Computed values

[HSE06] CoPt₃ (P4/nmm, tetragonal) (remark: doubtful: it relaxed to a cell whose proportions differ from the given one's by over 8%): energy of formation = -0.14 eV/atom
[r²SCAN+rVV10] Cs₂TiI₃Cl₃ (Fmm2, orthorhombic): theoretical band gap = 1.11 eV
[r2SCAN] Pb₂GeTe₄ (P2₁/m, monoclinic): density = 6.837 g/cm³, mean distance to the nearest neighbour = 2.746 Å, lattice constant a = 7.622 Å, lattice constant b = 7.540 Å, lattice constant c = 8.828 Å, β of the conventional cell = 107.3 °
[DD-RSH-CAM] CB₄Cl₆O (R3m, rhombohedral), 1 GPa: theoretical smallest direct gap = 7.266 eV
[r2SCAN] UPd₂Si₂ (I4/mmm, tetragonal), +3.6% biaxial strain in (001), no Poisson relaxation: density of states within about 0.4 eV of the Fermi level = 1.002 states/eV per atom, largest spin moment on one atom = 2.463 μB, energy relative to the unstrained cell = 61.84 meV/atom, mean in-plane stress, positive in tension = 8.952 GPa; vs experimental value: unstrained UPd2Si2 (ThCr2Si2 type, I4/mmm): ordered moment 2 μB (for U)
[r2SCAN] FrKLaAgCl₆ (F4̄3m, cubic): hole mass (harmonic mean over directions) = 0.939 m_e, median energy of the optical transitions = 9.382 eV
[PBEsol] MnFe₂ (Cmcm, orthorhombic): bulk modulus = 323 GPa
[PBEsol] Pt₂Pd₂Ni₅ (C2/m, monoclinic): lattice constant a = 10.95 Å, lattice constant b = 3.721 Å, lattice constant c = 5.809 Å, density = 13.27 g/cm³, mean distance to the nearest neighbour = 2.510 Å, β of the conventional cell = 108.5 °
[HSE06] LaCuAl₄Ge₂ (R3̄m, rhombohedral) (remark: doubtful: it includes the strain energy of another functional's geometry): energy of formation = -0.42 eV/atom
[mBEEF] molybdenum iron boride (P4/mbm, tetragonal): density of states within about 0.2 eV of the Fermi level = 0.449 states/eV per atom, spin polarisation near the Fermi level = 5.48 %, largest spin moment on one atom = 2.061 μB
[LDA] Ir₃Pt₂Ni (C2/m, monoclinic): volume = 13.6 Å³/atom
[PET-OMat-S (machine-learned potential)] WPt₆Ti₅ (Cmmm, orthorhombic): volume = 15.5 Å³/atom
[r2SCAN] Ba₃Sc₂HfO₉ (P3̄m1, trigonal), +1% isotropic strain within the (0001) plane: volume = 14.8 Å³/atom
[HSE06] Pb3MgS4 (P4/mmm), +1% biaxial strain in the (001) plane: lattice constant a = 4.177 Å, lattice constant c = 11.54 Å, density = 6.383 g/cm³, mean distance to the nearest neighbour = 2.730 Å, shortest distance from Mg to its first shell of neighbours = 2.569 Å, longest distance from Mg to its first shell of neighbours = 2.954 Å
[HSE06] Ag₃AuHg₂O₈ (P1̄, triclinic): density = 9.626 g/cm³, mean distance to the nearest neighbour = 2.049 Å, lattice constant a = 5.984 Å, lattice constant b = 5.998 Å, lattice constant c = 6.560 Å, mean distance from the Hg site to its 8 nearest neighbours = 2.523 Å
[r²SCAN+rVV10] MnCoNiAu₆ (Cm, monoclinic): density of states within about 0.2 eV of the Fermi level = 0.477 states/eV per atom, spin polarisation near the Fermi level = -36.82 %, largest spin moment on one atom = 4.278 μB